DFT results

formula & case & theory & remark & result \\
\hline
Mo(cyclo[CCHCHCHCH])Cp adsorbed on Mo(321) & - & r²SCAN+rVV10//rev-vdW-DF2 & the same calculation in rev-vdW-DF2 missed its lab check & formation energy relative to Mo(s), CH$_{4}$(g) and H$_{2}$(g) 8.60 eV \\
fluorine interstitial defect in amorphous In-Ga-Zn oxide of metal composition In:Ga:Zn = 2:2:1 & site where it relaxes to a fluoride ion in the -1 charge state, d(F–Zn) = 2.01 Å, d(F–In) = 2.24, 2.27 Å, E$_{F}$ = E$_{C}$, μ_F = ½E(F$_{2}$) & HSE06 & a learned potential made the glass; not checked against measurements; one site in one model & formation energy at charge -1 -3.78 eV \\